orthorhombic LaMg [Imma, no. 74], in the LaIn lattice; r2SCAN; nearest-neighbor distance averaged over all atoms 3.233 Å; mean Mg-site bond distance (CN = 2) 3.098 Å
AgGaSe2 [Pmn21], on the lattice of InGaSe2; PBEsol; nearest-neighbor distance averaged over all atoms 2.468 Å; mean Ag-site bond distance (CN = 4) 2.665 Å
monoclinic CsCuAlF6 [C2, no. 5], in the CsAgAlF6 lattice; r2SCAN; nearest-neighbor distance averaged over all atoms 1.983 Å
Heusler TiFe2Sn, +1.8% shear, axes [001] and [110]; HSE06; nearest-neighbor distance averaged over all atoms 2.559 Å; shortest Fe nearest-neighbour distance 2.556 Å; maximum first-shell Fe–neighbour separation r_max 2.610 Å
tetragonal LaSnN [P4/nmm, no. 129], in the LaSnO lattice; r2SCAN; nearest-neighbor distance averaged over all atoms 2.602 Å; mean N-site bond distance (CN = 4) 2.345 Å
monoclinic CuTe2S [Cm, no. 8], in the AgTe2S lattice; r2SCAN; nearest-neighbor distance averaged over all atoms 2.446 Å; mean Cu-site bond distance (CN = 5) 2.672 Å
Y2TeSeF2 [C2/m], +1% biaxial strain in the (010) plane, other dimensions held; r2SCAN; nearest-neighbor distance averaged over all atoms 2.647 Å; shortest Y nearest-neighbour distance 2.368 Å; maximum first-shell Y–neighbour separation r_max 3.025 Å
cubic MnSTe [F-43m, no. 216], in the ReSTe lattice; r2SCAN; nearest-neighbor distance averaged over all atoms 2.397 Å; mean Mn-site bond distance (CN = 3) 2.189 Å
rhombohedral Y2RuCo3 [R-3m, no. 166], in the Sc2RuCo3 lattice; r2SCAN; nearest-neighbor distance averaged over all atoms 2.623 Å; mean Y-site bond distance (CN = 16) 2.948 Å
orthorhombic Na2AgBr3 [Immm, no. 71], in the Na2AgCl3 lattice; r2SCAN; nearest-neighbor distance averaged over all atoms 2.787 Å; mean Br-site bond distance (CN = 6) 2.793 Å
hexagonal YTlSSe [P-6m2, no. 187], ε = -3.6% along [0001], all other strain components zero; r2SCAN; nearest-neighbor distance averaged over all atoms 2.891 Å; shortest Tl nearest-neighbour distance 3.189 Å; maximum first-shell Tl–neighbour separation r_max 3.233 Å
monoclinic Al2BiSbTe4 [P2/m, no. 10], in the Al2BiAsTe4 lattice; r2SCAN; nearest-neighbor distance averaged over all atoms 2.915 Å; mean Sb-site bond distance (CN = 6) 3.173 Å
ScIn2AlN4 [R-3m], +3.6% biaxial strain in the (0001) plane, other dimensions held; PBEsol; nearest-neighbor distance averaged over all atoms 2.256 Å; shortest Sc nearest-neighbour distance 2.264 Å; maximum first-shell Sc–neighbour separation r_max 2.264 Å
orthorhombic Zn3Si [Pmmm, no. 47], in the Cu3Si lattice; PBEsol; nearest-neighbor distance averaged over all atoms 2.479 Å; mean Zn-site bond distance (CN = 12) 2.546 Å
rhombohedral FrBiBr6 [R-3, no. 148]; r2SCAN; nearest-neighbor distance averaged over all atoms 2.838 Å; lattice parameter a 10.45 Å; c-axis length 9.516 Å; average distance from the Br site to the atoms in its nearest-neighbour shell 2.693 Å
rhombohedral Sn3TeSe5 [R3, no. 146], in the Pt3TeSe5 lattice; r²SCAN+D3(BJ); nearest-neighbor distance averaged over all atoms 2.657 Å; mean Sn-site bond distance (CN = 6) 2.681 Å
orthorhombic HfPb2GeO8 [Pmmm, no. 47], in the HfSn2GeO8 lattice; r2SCAN; nearest-neighbor distance averaged over all atoms 1.970 Å; mean Pb-site bond distance (CN = 6) 2.102 Å
MgSn8 [I4/mmm], on the lattice of MgIn8; PBEsol; nearest-neighbor distance averaged over all atoms 3.111 Å; mean Sn-site bond distance (CN = 12) 3.292 Å
Bi3AsSe3Te3 [R3m], on the lattice of Bi3SbSe3Te3; r²SCAN+D3(BJ); nearest-neighbor distance averaged over all atoms 2.946 Å; mean As-site bond distance (CN = 6) 2.959 Å
tetragonal HgF [I4/mmm, no. 139], at 4 GPa; HSE06+D3 (remark: doubtful: two programs disagree under rVV10); nearest-neighbor distance averaged over all atoms 2.171 Å; shortest F nearest-neighbour distance 2.171 Å; maximum first-shell F–neighbour separation r_max 2.171 Å
W2Cr3Fe [Amm2], on the lattice of W2Cr3Mo; r2SCAN (remark: doubtful); nearest-neighbor distance averaged over all atoms 2.583 Å; mean Fe-site bond distance (CN = 14) 2.781 Å
tetragonal LaCr2Si2C [P4/mmm, no. 123], ε = +1% along [001], all other strain components zero; r2SCAN; nearest-neighbor distance averaged over all atoms 2.275 Å; shortest Si nearest-neighbour distance 2.453 Å; maximum first-shell Si–neighbour separation r_max 3.165 Å
cubic RbTaF3 [Pm-3m, no. 221], -2.25% biaxial strain in (001), no Poisson relaxation; r2SCAN; nearest-neighbor distance averaged over all atoms 2.290 Å; shortest F nearest-neighbour distance 2.106 Å; maximum first-shell F–neighbour separation r_max 2.154 Å
cubic MgTiPtCu [F-43m, no. 216], in the MgTiPtPd lattice; r2SCAN; nearest-neighbor distance averaged over all atoms 2.725 Å; mean Cu-site bond distance (CN = 8) 2.725 Å
SrAl2 [I41/amd], on the lattice of SrZn2; r2SCAN; nearest-neighbor distance averaged over all atoms 2.816 Å; mean Al-site bond distance (CN = 3) 2.552 Å
tetragonal CdSn3Se4 [P4/mmm, no. 123], +1.5% shear, axes [100] and [001]; r2SCAN; nearest-neighbor distance averaged over all atoms 2.886 Å; shortest Se nearest-neighbour distance 2.829 Å; maximum first-shell Se–neighbour separation r_max 3.080 Å
tetragonal LaAu2ZnSi [I-4m2, no. 119], in the LaAu2ZnAl lattice; r2SCAN; nearest-neighbor distance averaged over all atoms 2.731 Å; mean Si-site bond distance (CN = 4) 2.575 Å
AgCd2GaSe4 [Pmn21], on the lattice of AgCd2GaS4; r2SCAN; nearest-neighbor distance averaged over all atoms 2.414 Å; mean Se-site bond distance (CN = 4) 2.505 Å
triclinic Ta2AgBr12 [P-1, no. 2]; r²SCAN+D3(BJ); nearest-neighbor distance averaged over all atoms 2.518 Å; lattice parameter a 6.587 Å; lattice parameter b 6.942 Å; c-axis length 11.35 Å; average distance from the Br site to the atoms in its nearest-neighbour shell 2.558 Å
tetragonal EuPdGe3 [I4mm, no. 107], in the EuNiGe3 lattice; PBEsol; nearest-neighbor distance averaged over all atoms 2.537 Å; mean Pd-site bond distance (CN = 5) 2.398 Å
orthorhombic BaSnSSe [Pmm2, no. 25], in the SrSnSSe lattice; HSE06; nearest-neighbor distance averaged over all atoms 2.856 Å; mean Ba-site bond distance (CN = 6) 3.077 Å
LaZrPd2Ge2 [P-3m1], on the lattice of LaZrNi2Ge2; r2SCAN; nearest-neighbor distance averaged over all atoms 2.609 Å; mean Pd-site bond distance (CN = 7) 2.668 Å